La3Pt2CuIn3 (space group P-62m) by HSE12s -> cell volume per atom 24.0 Å^3/atom
WIr2Co (space group Ama2) by r2SCAN (remark: doubtful) -> cell volume per atom 13.7 Å^3/atom